DFT results

Crystal & Case & Functional & Remark & ¹⁷O C_Q [MHz] \\
\hline
amorphous InGaZnO4 with a low mass density of 4.75 g cm⁻³ & O atom (bonded to 1 Ga and 2 Zn; 3.51 Å from the defect) at an O vacancy holding one H (charge +1; as H on metal; the missing O was bonded to 1 Ga and 2 Zn; nearest metals Ga at 1.8 Å, Zn at 2.1 Å, Zn at 2.8 Å, In at 3.1 Å and Ga at 3.7 Å) & LAK on r2SCAN geometries & such values missed their lab check; a learned potential made the glass & 4.23 \\